Calculated properties

TM run on RuAuF6 in R-3 (remark: doubtful: it includes the strain energy of another functional's geometry) finished: formation energy from the elements = -1.40 eV per atom
PET-OMat-S (machine-learned potential) run on IrB2 in Pmmn finished: incompressibility = 265 GPa